Calculated properties

Os on Zr's site in monoclinic ZrO2 (P21/c) (net spin 2 μB at charge +2 and 3 μB at charge +1) was studied in r2SCAN (remark: a lower electronic state was found; such values missed their lab check), where its PL band width W(0 K) for electron capture by the +2 state equals 0.54 eV.
Within HSE06, P on Al's site in InAl7N8 (Cm) (an ordered alloy, on the 2a site with 4 N neighbours at a mean 1.91 Å) (remark: a further charge may be stable) is found to have a highest stable charge state of 2 e and a q_min (lowest stable charge state) of 0.00 e.